## NbRu5Si4(110) slab (space group P4/mmm), 8.2 Å thin film
HSE06 hybrid DFT results
work function: 4.83 eV

## Sn3Te(110) slab (space group P4/mmm), 9.2 Å thin film
HSE06 hybrid DFT results
work function: 3.92 eV

## MnSb2(001) slab (space group Pa-3), 6.5 Å thin film
PBEsol+DMFT results
largest lasting moment of a d shell in the paramagnet: 2.624 μB
largest instantaneous moment of a d shell: 3.008 μB

## Mg2RuPt9 (space group P4/mmm), Ag substituting for Pt (site 3 of 4), 1 in 18
r2SCAN meta-GGA results
substitution energy: 0.67 eV

## Zr2TiS3Se3, sheet
r²SCAN+rVV10 results
electron affinity: 5.50 eV

## LaAg2Al2 (space group I4/mmm)
GGA-PBEsol results
elastic constant C33: 113.8 GPa
elastic constant C44: 36.57 GPa
Poisson's ratio (Hill average): 0.337
longitudinal speed of sound in a polycrystal: 4.399 km/s
transverse speed of sound in a polycrystal: 2.182 km/s
elastic Debye temperature: 264.7 K

## ScTa2Ru(010) slab (space group Immm), 6.7 Å thin film
DFT-LDA results
work function: 4.17 eV

## InAlTe3 (space group R3m)
rVV10 results
remark: without LO-TO splitting
highest zone-center phonon: 248 cm⁻¹